Simulation summary

crystal; system; theory; remark; result
bare Mo(110); "reaction Ti(NMe2)4 → C8H23N4Ti* + H* (by C-H scission; Ti(NMe2)4 = tetrakis(dimethylamido)titanium), 1.12 nm² cell, gas at 10 Pa"; transition-state theory on rev-vdW-DF2//r2SCAN+rVV10; this method missed its lab check on sticking probabilities; "Arrhenius activation energy referenced to the adsorbed state at 250 °C 0.28 eV; log k (base 10, k in s⁻¹) for the surface reaction from the adsorbed state at 250 °C 10.4; log10 of the reverse rate constant in s⁻¹ at 250 °C 0.9; log10 of the reaction probability at 250 °C 0.0"
amorphous form of InGaZnO4; "In atom (bonded to 6 O; 2.63 Å from the defect) at interstitial H (charge -1; as a hydroxyl; nearest metals Zn at 2.4 Å, Zn at 2.5 Å, Zn at 2.6 Å, In at 2.6 Å and Ga at 2.8 Å)"; r2SCAN; "not checked against measurements; a learned potential made the glass; it may ionize in a larger cell; metals trap two of the electrons, and in HSE06 such forms are almost never as stable as charge +1; without the cell's charged background, about 0.2 eV higher per unit of positive charge; with the core hole its sign may differ"; "In 1s binding energy shift without final-state effects, relative to the In average in the defect-free film 0.33 eV; initial-state indium 1s core-electron binding energy minus that of the same atom without the defect 0.10 eV"
clean Co(0001) surface; "reaction Hf(NMe2)4 → C8H23HfN4* + H* (by C-H scission; Hf(NMe2)4 = tetrakis(dimethylamido)hafnium) at a full inhibitor layer of bis(dimethylamino)dimethylsilane (bound by SiMe2(NMe2)2 → SiC6H17N2* + ½ H2; 0.7 per nm²), 1.47 nm² periodic slab model"; r2SCAN+rVV10; -; "r‡(C–H) for the reacting atoms 1.77 Å; r‡(H–Co) for the reacting atoms 1.68 Å; r‡(C–Co) for the reacting atoms 2.53 Å"
non-crystalline In–Ga–Zn oxide with [In]:[Ga]:[Zn] = 5:1:6; In atom (bonded to 6 O at 2.10 to 2.25 Å), pristine, quenched model 1; LAK on r2SCAN geometries; "such values missed their lab check, which had only other elements; a learned potential made the glass"; quadrupole coupling constant C_Q of ¹¹⁵In 86 MHz